Calculated properties

According to r2SCAN+SOC, YScSi3Ge3 in C2/m (remark: doubtful: it includes the strain energy of another functional's geometry) has a mixing energy relative to Y2Si3Ge3 and Sc2Si3Ge3 in the C2/m structure of 17.53 meV atom⁻¹.